crystal, case, functional, remark, W 4f7/2 BE shift from W with 6 bonded F neighbors in WF₆ vapor (WF of the adsorbate-free surface added) [eV]
bare (111)-oriented iridium surface, "W atom (in Cl3W; bonded to 3 Cl, and to 4 Ir of the surface) of the adsorbed product of the step WCl4* → WCl3* + Cl* (earlier: WCl5 dissociates at its bond to Cl), adsorbed at a surface density of 0.98 × 10¹⁴ per cm²", RPBE ΔSCF on r2SCAN+rVV10 geometries, not checked against measurements; the product may have lower forms; less sure for a transition metal in a compound, -7.56